Simulation summary

* alumina(010) slab (#58), 9.7 Å thick film: HSE06@PBE EA 3.90 eV [experiment: Al2O3 (phase not stated): electron affinity 1.35 eV]
* RbGa3 (F222), Si substituting for Ga (4-fold site), 1 in 18: DFT (PBE) cell length a 9.107 Å, unit-cell parameter b 9.111 Å, lattice parameter c 15.23 Å, average distance from the dopant site to its 4 nearest neighbors 2.542 Å, per-atom volume change ΔV/V0 0.180 %
* CsFe2As2 (#139): DFT (PBEsol) V/N 20.9 Å3/atom
* TaMo5 (Cmmm), Pb substituting for Mo (next to 4 Mo and 4 Ta), 5% Pb: DFT (PBE) average DOS within approximately ±0.4 eV of the Fermi level 0.611 states/eV per atom
* ordered Al1.5Ga0.5O3 (#8): WC energy of mixing ΔE_mix (reference states: Ga2O3 and Al2O3, both in space group C2/m) 18.16 meV per atom
* SrPtIn2(001) slab (#63), 8.0 Å thick film: PET-OMat-S (machine-learned potential) γ_surf 0.74 J/m2
* Ga2Al2GeO8 (#12): DFT (PBEsol) hole conductivity effective mass (directional harmonic mean) 2.800 m_e, polycrystalline shear modulus in the Voigt-Reuss-Hill approximation 90.68 GPa, Hill-averaged Young's modulus 230.5 GPa, Voigt-Reuss-Hill Poisson ratio ν_VRH 0.271, polycrystalline longitudinal elastic wave velocity vl 7.701 km s⁻¹
* Ta2NbN3 (#38), point defect C_N (next to 2 Nb and 4 Ta), 1 out of 15: DFT (r2SCAN) average DOS within approximately ±0.4 eV of the Fermi level 0.223 states/eV per atom